Simulation summary

At the r²SCAN level, the (101) surface of Y5Sn3 (space group I4/mcm) (8.1 Å film) shows a surface energy of 0.99 J/m2.

According to SevenNet-0 (machine-learned potential), a (11-20) slab of Ga1 Ge1 Mg4 Pt2 (space group P-6m2) (film 6.5 angstroms in thickness) has a surface energy of 0.80 J/m2.

According to PBEsol, a (100) slab of Ni4 Sm1 Sn2 (space group I4/mcm) (film 7.6 angstroms in thickness) has a surface energy of 1.52 J/m2.

According to r²SCAN, the (110) surface of La5AgIn4 (space group P4/mmm) (5.2 Å film) has a surface energy of 0.75 J/m2.

According to r²SCAN, a (100) slab of In6 La1 Rh4 (space group I-42m) (film 10.3 angstroms in thickness) has a surface energy of 1.40 J/m2.

According to HISS, a (110) slab of In1 N1 Y2 (space group Cmcm) (film 10.3 angstroms in thickness) (remark: doubtful: it includes the strain energy of another functional's geometry) has a surface energy of 1.32 J/m2.

At the r²SCAN level, a (0001) slab of Co1 Pd1 (space group R-3m) (film 8.4 angstroms in thickness) (remark: doubtful: it includes the strain energy of another functional's geometry) shows a surface energy of 1.19 J/m2.

According to r²SCAN+SOC, a (001) slab of Ag2 Au5 (space group C2/c) (film 3.7 angstroms in thickness) (remark: doubtful: it includes the strain energy of another functional's geometry) has a surface energy of 1.11 J/m2.

According to r²SCAN+D3(BJ)+SOC, the (11-20) surface of Ir7Rh2 (space group P-31m) (4.7 Å film) (remark: doubtful: it includes the strain energy of another functional's geometry) has a surface energy of 3.39 J/m2.

At the HSE06 level, the (110) surface of BaPt2Sb2 (space group C2/m) (14.3 Å film) (remark: doubtful: it includes the strain energy of another functional's geometry) shows a surface energy of 0.59 J/m2.

According to PBEsol, a (110) slab of Au1 Sn1 (space group Pm-3m) (film 9.9 angstroms in thickness) has a surface energy of 0.49 J/m2.

According to PET-OMat-S (machine-learned potential), a (10-11) slab of hcp elemental ruthenium (space group P63/mmc) (film 8.2 angstroms in thickness) has a surface energy of 2.91 J/m2.

At the PBEsol level, the (001) surface of Nb6WMo5 (space group Immm) (13.6 Å film) shows a surface energy of 2.86 J/m2.

At the LDA level, a (010) slab of Ge1 O8 Ti1 Zr2 (space group Imm2) (film 9.9 angstroms in thickness) (remark: doubtful: it includes the strain energy of another functional's geometry) shows a surface energy of 1.02 J/m2.

At the MS-B86bl level, a (100) slab of Al2 Ir1 Ti1 (space group I-4m2) (film 11.7 angstroms in thickness) (remark: doubtful: it includes the strain energy of another functional's geometry) shows a surface energy of 1.90 J/m2.

At the PBEsol level, a (100) slab of Au2 Si2 Th1 (space group I4/mmm) (film 4.3 angstroms in thickness) shows a surface energy of 1.31 J/m2.

At the r²SCAN level, a (001) slab of O6 Ta2 W1 (space group P42/mnm) (film 4.2 angstroms in thickness) shows a surface energy of 2.07 J/m2.

At the LDA level, a (101) slab of ordered In0.5Ga0.5Te (space group I4/mcm) (film 13.0 angstroms in thickness) (remark: doubtful: it includes the strain energy of another functional's geometry) shows a surface energy of 0.53 J/m2.

At the PBEsol level, a (10-10) slab of N1 O1 Y2 (space group R-3m) (film 9.8 angstroms in thickness) shows a surface energy of 2.04 J/m2.

According to PET-MAD-S 1.6 (machine-learned potential), a (100) slab of Rh2 Y1 Zn4 (space group P42/mnm) (film 14.7 angstroms in thickness) has a surface energy of 1.69 J/m2.

At the BEEF-vdW level, the (010) surface of YSc5S6 (space group C2/m) (16.5 Å film) (remark: doubtful: it includes the strain energy of another functional's geometry) shows a surface energy of 0.99 J/m2.

At the PET-MAD-S 1.6 (machine-learned potential) level, the (11-20) surface of SrCuAs (space group P63/mmc) (8.4 Å film) shows a surface energy of 0.97 J/m2.

According to HSE06, a (100) slab of Ru1 Si3 Th1 (space group I4mm) (film 8.4 angstroms in thickness) (remark: doubtful: it includes the strain energy of another functional's geometry) has a surface energy of 1.62 J/m2.

According to HSE06, a (001) slab of Li4 O5 Se1 (space group C2/c) (film 7.8 angstroms in thickness) has a surface energy of 0.61 J/m2.

According to r²SCAN, the (10-10) surface of CaSb (space group P63/mmc) (16.4 Å film) (remark: doubtful: the cells may differ in a second way, such as a distortion that only some of them made, so their differences needn't come from the stated change) has a surface energy of 0.45 J/m2.

At the HISS level, the (11-20) surface of La2CoAlO6 (space group R-3) (10.7 Å film) (remark: doubtful: it includes the strain energy of another functional's geometry) shows a surface energy of 1.57 J/m2.

At the HSE06 level, the (110) surface of LaPt2SnP (space group P4/nmm) (6.7 Å film) (remark: doubtful: it includes the strain energy of another functional's geometry) shows a surface energy of 1.02 J/m2.

According to optB88-vdW, the (110) surface of CuAsO4 (space group I41md) (4.5 Å film) has a surface energy of 0.63 J/m2.

According to LDA, a (110) slab of Ni1 Pd1 Sb1 (space group F-43m) (film 4.1 angstroms in thickness) (remark: doubtful: it includes the strain energy of another functional's geometry) has a surface energy of 1.41 J/m2.

At the PET-OMAD-S (machine-learned potential) level, the (101) surface of Zr5Ga3 (space group I4/mcm) (4.8 Å film) shows a surface energy of 1.66 J/m2.

At the MS0 level, the (001) surface of YRuSn2 (space group Cmcm) (11.0 Å film) (remark: doubtful: it includes the strain energy of another functional's geometry) shows a surface energy of 1.33 J/m2.

According to PBEsol, the (100) surface of Sr2BeP2 (space group Cmc21) (5.9 Å film) has a surface energy of 0.90 J/m2.